Calculated properties

Compound  Space group  System  Functional  Static permittivity, as AMSET was given it  Polar phonon's effective energy [meV]
monoclinic AgAuSiSe₃  No. 9  temperature: 600, bands: hse06, carriers: electrons, doping: 19  phonons at Γ and the response to a field (r²SCAN+rVV10)  10.2  18
pyrite-type magnesium ditelluride  -  temperature: 600, bands: hse06, carriers: electrons, doping: 19  phonons at Γ and the response to a field (r²SCAN+rVV10)  12.5  31